Calculated properties

compound  symmetry  system  functional  result
InNi2Y2  Cmmm, no. 65  H interstitial  DFT-r2SCAN  binding energy of one added H atom 0.42 eV; volume that one added H atom takes up 2.3 Å³; change of the cell's net moment with one H atom added 0.00 μB
PtY2BaO5  P4/mbm, no. 127  -  DFT-r2SCAN  net magnetic moment 0.00 μB per atom